Relaxed structures from a DFT study of one impact of a neutral 25 eV Cl atom on a rearranged form of amorphous Si3N4 with NH2 and NH; incident along the normal, on a line that passes 1.12 Å from N 4.2 Å below the top and 0.41 Å from Si 5.2 Å below the top

They can include metastable forms, forms that only their symmetry keeps from distorting, and reference structures, such as a clean host or a free molecule. Many lattices were held, and may come from another functional. Learned potentials proposed many of the starting structures, and made any amorphous part.

A slab after an impact (1 Cl, 56 H, 92 N and 62 Si atoms, net moment 1 μB), relaxed in r2SCAN with the first 54 atoms held:
211
Lattice="-10.1355 10.8538 0 -11.3213 -10.8538 0 0 0 24.2" pbc="T T F"
H -9.133 -6.306 2
H -8.54 4.547 2
H -11.556 -6.593 2.169
H -15.703 2.331 2.18
H -4.975 2.331 2.18
H -10.963 4.261 2.169
H -18.052 -3.519 2.398
H -7.324 -3.519 2.398
H -15.069 -2.802 2.417
H -4.34 -2.802 2.417
H -17.973 2.948 2.589
H -7.245 2.948 2.589
H -15.792 -0.397 2.727
H -5.063 -0.397 2.727
H -16.229 4.859 2.786
H -5.5 4.859 2.786
Si -10.314 -6.276 2.898
Si -9.721 4.578 2.898
H -9.366 -2.286 3.009
H -8.773 8.568 3.009
H -11.715 -9.051 3.179
H -11.122 1.802 3.179
N -7.587 -3.935 3.282
N -6.995 6.919 3.282
N -13.239 -4.598 3.483
H -19.083 -0.472 3.474
H -8.355 -0.472 3.474
Si -16.265 1.868 3.478
Si -5.536 1.868 3.478
N -17.746 2.662 3.536
N -7.018 2.662 3.536
N -12.646 6.255 3.483
H -10.863 -1.938 3.608
N -15.983 0.144 3.553
N -5.254 0.144 3.553
H -12.725 0.884 3.606
H -1.996 0.884 3.606
H -10.27 8.916 3.608
N -10.362 -4.662 3.706
Si -14.621 -3.364 3.714
Si -3.893 -3.364 3.714
N -9.769 6.191 3.706
N -13.318 0.096 3.828
N -2.59 0.096 3.828
Si -6.53 -5.104 3.882
Si -9.091 -3.468 3.867
Si -5.938 5.75 3.882
Si -8.498 7.385 3.867
N -11.715 -2.3 4.019
N -11.122 8.554 4.019
N -10.128 -7.307 4.276
N -9.535 3.546 4.276
N -18.792 -0.411 4.433
N -8.064 -0.411 4.433
Si -11.821 -3.997 4.282
Si -11.229 6.858 4.268
Si -11.44 -8.449 4.539
N -5.152 -4.245 4.545
Si -10.854 2.41 4.532
N -15.9 -4.2 4.565
Si -14.77 0.468 4.665
Si -4.043 0.466 4.662
N -12.938 -7.529 4.813
Si -8.437 -7.419 4.786
Si -13.325 -5.82 4.838
N -3.513 -2.106 4.795
Si -12.75 -1.183 4.821
Si -2.031 -1.187 4.817
N -15.081 2.164 4.799
N -4.351 2.164 4.797
N -12.345 3.336 4.795
Si -7.859 3.413 4.777
Si -12.73 5.043 4.836
N -14.213 -2.155 4.864
N -6.889 4.84 5.05
N -7.456 -5.99 5.088
N -8.926 -3.024 5.549
N -10.815 -9.767 5.598
Si -18.584 -1.626 5.622
Si -7.831 -1.602 5.632
Si -19.221 0.785 5.621
Si -8.517 0.781 5.624
N -10.241 1.1 5.585
N -8.322 7.819 5.552
N -12.275 -4.83 5.746
Si -13.87 3.03 5.691
Si -3.143 3.007 5.705
N -11.655 6.027 5.737
N -14.723 -6.117 5.878
N -14.113 4.744 5.89
N -17.008 -2.15 6.046
N -6.297 -2.177 6.027
N -18.415 2.255 6.012
N -7.699 2.255 6.019
Si -4.633 -1.834 6.081
Si -15.577 -4.646 6.249
Si -4.82 -4.619 6.235
Si -15.29 -1.84 6.176
N -15.016 -0.134 6.306
N -4.3 -0.135 6.295
N -12.432 -0.414 6.386
N -1.703 -0.446 6.41
Si -7.342 -5.775 6.809
N -18.656 -0.359 6.805
N -8.036 -0.343 6.822
Si -6.801 5.023 6.763
Si -10.918 0.158 6.956
Si -0.191 0.154 6.969
N -17.081 -4.573 7.054
Si -9.333 -3.834 7.097
N -4.166 -3.183 7.099
N -2.596 2.117 7.11
N -13.326 2.156 7.098
Si -8.711 7.005 7.122
N -6.238 -4.572 7.248
N -8.956 -5.549 7.314
N -15.069 -3.209 7.256
Si -13.672 0.426 7.254
Si -2.967 0.386 7.267
N -8.394 5.285 7.299
Si -12.062 -5.122 7.42
Si -11.447 5.723 7.396
N -16.775 3.732 7.542
Si -6.614 -2.909 7.622
N -6.073 3.731 7.567
N -11.527 -6.774 7.709
N -10.912 -3.901 7.74
Si -17.243 -2.982 7.693
N -10.397 -1.266 7.732
H -5.442 1.014 7.656
H -16.088 1.1 7.721
Si -7.137 2.442 7.667
Si -17.855 2.46 7.652
N -10.929 4.085 7.708
N -9.727 9.593 7.712
N -10.305 6.957 7.772
Si -12.547 -8.159 8.149
N -8.272 -2.894 8.135
Si -11.955 2.708 8.132
N -7.621 7.944 8.135
N -11.508 -9.558 8.292
Si -17.785 -0.196 8.312
Si -7.156 -0.217 8.314
N -16.905 1.225 8.327
N -6.214 1.173 8.317
N -10.931 1.308 8.276
Si -9.912 -6.612 8.378
H -16.194 3.925 8.351
H -5.571 4.031 8.407
Si -9.318 4.224 8.39
Si -11.354 -2.456 8.528
N -12.795 5.931 8.464
N -9.124 -8.146 8.618
N -13.335 -4.898 8.552
N -16.826 -1.566 8.601
N -8.548 2.682 8.639
Si -13.489 7.468 8.605
Si -10.665 8.424 8.565
N -12.963 -2.236 8.705
N -6.193 -1.598 8.682
Si -14.24 -3.463 8.845
H -5.23 -1.314 8.821
N -12.263 8.641 8.802
H -13.705 -5.771 8.938
Si -19.834 -1.578 8.91
Si -9.201 -1.59 8.932
N -3.342 0.085 8.939
N -13.961 0.197 8.93
H -13.066 5.103 9
Si -10.05 -9.48 9.313
H -16.051 -1.565 9.271
H -3.915 0.834 9.331
Si -9.499 1.354 9.318
N -19.146 -0.062 9.373
N -8.485 -0.09 9.41
H -14.44 0.987 9.356
N -13.297 -7.672 9.609
N -12.647 3.211 9.638
Cl -16.008 -4.902 9.813
Si -3.015 -1.293 9.936
Si -13.591 -1.173 9.905
N -10.144 -6.05 10.004
N -4.065 -2.702 10.041
N -10.361 -2.287 9.966
N -9.533 4.804 10.009
N -9.669 8.621 9.98
H -10.689 -5.197 10.105
H -2.654 2.58 10.061
H -9.914 5.742 10.101
N -14.728 -2.427 10.204
H -13.129 2.518 10.203
H -11.998 3.732 10.227
H -12.713 -7.211 10.301
H -5.023 -2.744 10.364
H -9.304 -5.982 10.575
H -10.171 -3.025 10.632
H -8.713 4.718 10.606
H -9.476 7.91 10.674
N -10.518 -9.197 10.935
H -15.438 -2.635 10.892
N -10.033 1.585 10.934
H -10.694 -8.225 11.18
H -12.096 0.084 11.213
H -10.41 2.502 11.163
N -12.878 -0.564 11.319
N -2.554 -0.722 11.456
H -1.858 0.019 11.496
H -20.031 1.237 11.62
H -9.337 1.332 11.632
H -12.664 -1.23 12.054
H -2.432 -1.379 12.217

A slab after an impact (1 Cl, 56 H, 92 N and 62 Si atoms, net moment 0.9 μB), relaxed in r2SCAN with the first 54 atoms held:
211
Lattice="-10.1355 10.8538 0 -11.3213 -10.8538 0 0 0 24.2" pbc="T T F"
H -9.133 -6.306 2
H -8.54 4.547 2
H -11.556 -6.593 2.169
H -15.703 2.331 2.18
H -4.975 2.331 2.18
H -10.963 4.261 2.169
H -18.052 -3.519 2.398
H -7.324 -3.519 2.398
H -15.069 -2.802 2.417
H -4.34 -2.802 2.417
H -17.973 2.948 2.589
H -7.245 2.948 2.589
H -15.792 -0.397 2.727
H -5.063 -0.397 2.727
H -16.229 4.859 2.786
H -5.5 4.859 2.786
Si -10.314 -6.276 2.898
Si -9.721 4.578 2.898
H -9.366 -2.286 3.009
H -8.773 8.568 3.009
H -11.715 -9.051 3.179
H -11.122 1.802 3.179
N -7.587 -3.935 3.282
N -6.995 6.919 3.282
N -13.239 -4.598 3.483
H -19.083 -0.472 3.474
H -8.355 -0.472 3.474
Si -16.265 1.868 3.478
Si -5.536 1.868 3.478
N -17.746 2.662 3.536
N -7.018 2.662 3.536
N -12.646 6.255 3.483
H -10.863 -1.938 3.608
N -15.983 0.144 3.553
N -5.254 0.144 3.553
H -12.725 0.884 3.606
H -1.996 0.884 3.606
H -10.27 8.916 3.608
N -10.362 -4.662 3.706
Si -14.621 -3.364 3.714
Si -3.893 -3.364 3.714
N -9.769 6.191 3.706
N -13.318 0.096 3.828
N -2.59 0.096 3.828
Si -6.53 -5.104 3.882
Si -9.091 -3.468 3.867
Si -5.938 5.75 3.882
Si -8.498 7.385 3.867
N -11.715 -2.3 4.019
N -11.122 8.554 4.019
N -10.128 -7.307 4.276
N -9.535 3.546 4.276
N -18.792 -0.411 4.433
N -8.064 -0.411 4.433
Si -11.821 -3.999 4.277
Si -11.229 6.857 4.271
Si -11.442 -8.449 4.538
Si -10.85 2.409 4.533
N -15.894 -4.222 4.564
N -5.153 -4.244 4.551
Si -14.772 0.461 4.667
Si -4.044 0.464 4.667
N -12.94 -7.533 4.804
Si -8.439 -7.423 4.786
Si -13.325 -5.826 4.83
N -14.232 -2.124 4.821
N -3.507 -2.112 4.797
Si -12.755 -1.184 4.818
Si -2.028 -1.184 4.818
N -15.081 2.158 4.801
N -4.352 2.161 4.796
N -12.347 3.325 4.804
Si -7.847 3.424 4.787
Si -12.733 5.034 4.832
N -7.457 -5.992 5.087
N -6.867 4.853 5.076
N -8.919 -3.026 5.547
N -10.822 -9.762 5.601
Si -18.572 -1.621 5.618
Si -7.827 -1.605 5.63
Si -19.232 0.781 5.624
Si -8.504 0.786 5.626
N -10.233 1.101 5.593
N -8.332 7.822 5.55
N -12.255 -4.854 5.734
Si -13.872 3.017 5.7
Si -3.143 3.007 5.701
N -11.661 6.015 5.737
N -14.719 -6.123 5.872
N -14.119 4.735 5.883
N -17.019 -2.183 6.026
N -6.292 -2.185 6.021
N -18.417 2.25 6.01
N -7.686 2.255 6.018
Si -15.324 -1.849 6.135
Si -4.624 -1.837 6.085
Si -14.953 6.226 6.241
Si -15.56 -4.648 6.253
N -15.027 -0.144 6.306
N -4.299 -0.144 6.299
N -12.437 -0.415 6.392
N -1.707 -0.437 6.404
Si -7.34 -5.785 6.808
N -18.686 -0.359 6.811
N -8.004 -0.341 6.818
Si -6.773 5.039 6.801
Si -10.923 0.166 6.957
Si -0.2 0.163 6.973
Si -9.322 -3.841 7.093
N -14.933 -3.228 7.139
N -4.174 -3.19 7.104
N -13.341 2.138 7.116
N -2.601 2.126 7.105
Si -8.747 6.999 7.102
N -17.02 -4.576 7.168
N -6.238 -4.581 7.248
N -8.953 -5.556 7.319
Si -13.693 0.402 7.274
Si -2.972 0.393 7.271
N -8.39 5.292 7.296
Si -12.035 -5.156 7.398
Si -11.469 5.712 7.401
N -16.767 3.719 7.531
Si -17.342 -2.956 7.641
Si -6.602 -2.915 7.623
Si -17.847 2.447 7.645
N -6.063 3.733 7.585
N -11.521 -6.796 7.727
N -10.91 -3.899 7.721
N -10.369 -1.261 7.704
H -16.115 1.052 7.674
Si -7.127 2.451 7.672
N -10.941 4.08 7.728
N -9.753 9.595 7.716
N -10.331 6.952 7.766
H -5.347 1.1 7.9
N -8.261 -2.899 8.13
Si -11.969 2.698 8.148
N -7.676 7.939 8.129
Si -12.575 -8.179 8.186
N -11.501 -9.555 8.304
Si -17.804 -0.208 8.311
Si -7.138 -0.207 8.323
N -16.904 1.202 8.315
N -10.938 1.3 8.29
H -16.187 3.913 8.341
Si -9.906 -6.623 8.386
N -6.237 1.198 8.385
Si -9.318 4.228 8.384
N -13.331 -4.915 8.502
Si -11.318 -2.445 8.508
H -5.582 4.029 8.454
N -12.824 5.913 8.464
N -9.107 -8.151 8.62
N -16.853 -1.597 8.585
N -8.558 2.686 8.612
Si -13.506 7.455 8.616
Si -10.689 8.419 8.559
Si -14.116 -3.422 8.663
N -12.918 -2.187 8.695
N -6.189 -1.597 8.673
N -12.285 8.629 8.793
Si -19.868 -1.573 8.912
Si -9.181 -1.585 8.915
H -5.232 -1.33 8.875
N -3.316 0.104 8.942
N -14.022 0.142 8.955
H -13.047 5.089 9.033
H -13.665 -5.7 9.057
Si -10.042 -9.469 9.32
H -16.137 -1.665 9.311
Si -9.486 1.371 9.321
N -19.159 -0.072 9.385
N -8.488 -0.087 9.401
H -14.582 0.893 9.354
H -3.496 0.979 9.442
N -12.699 3.199 9.634
N -13.375 -7.924 9.673
H -14.271 -7.438 9.767
N -10.346 -2.276 9.949
Si -13.692 -1.256 9.912
Si -3.02 -1.285 9.928
N -10.12 -6.051 10.008
N -4.076 -2.696 10.043
N -9.505 4.8 10.013
N -9.696 8.616 9.979
Cl -15.945 -5.644 10.119
H -10.8 -5.308 10.144
N -14.771 -2.624 10.072
H -13.287 2.513 10.1
H -9.971 5.7 10.111
H -12.03 3.562 10.313
H -5.02 -2.751 10.404
H -12.821 -7.844 10.519
H -9.274 -5.837 10.531
H -8.634 4.825 10.544
H -10.163 -3.024 10.607
H -15.445 -2.981 10.738
H -9.501 7.899 10.667
N -10.515 -9.095 10.923
N -9.967 1.684 10.938
H -10.418 -8.113 11.177
H -10.042 2.672 11.176
N -13.111 -0.712 11.403
N -2.566 -0.716 11.447
H -12.391 0.008 11.402
H -1.977 0.109 11.507
H -10.135 -9.696 11.647
H -9.375 1.223 11.623
H -12.946 -1.382 12.145
H -2.399 -1.358 12.21
